DFT results

formula, space group, case, theory, ionization energy [eV]
TlLaSe2 (0001), R-3m, -, r²SCAN+rVV10, 4.6
wurtzite-derived Mg2SbN3 (100), Cmc21, -, DFT (r2SCAN), 5.1
BiAlTeO6 (0001), P-31c, -, DFT (r2SCAN), 5.4
RuTeSe (110), Pmn21, -, DFT (r2SCAN), 4.8
ZrSnO3 (11-20), R3m, -, DFT (r2SCAN), 4.9
AgSi2P3 (100), Imm2, -, r²SCAN+rVV10, 5.4
Cs2BrCl5, P21/m, (010) surface, DFT (r2SCAN), 6.5
SrS2O6 (10-11), R-3m, -, DFT (r2SCAN), 6.3
Pb3MoO6, Pnma, (100) surface, DFT (r2SCAN), 7.1
Cs4RbSiBiAs2, P21/m, (10-1) surface, DFT (r2SCAN), 1.8
orthorhombic perovskite CaTiO3 (001), -, -, DFT (r2SCAN), 6.4
LaAcO2Te (130), Pmmn, -, r²SCAN+rVV10, 3.6
ordered Hg0.5Zn0.5Te (110), I-42d, -, r²SCAN+rVV10, 5.2
HfSnS3 (0001), R-3, -, DFT (r2SCAN), 4.8
Zn4Si10O23F2 (201), C2, -, DFT (r2SCAN), 7.4
2H-BaNiO3 (10-10), -, without spin polarization, r²SCAN+U, 4.2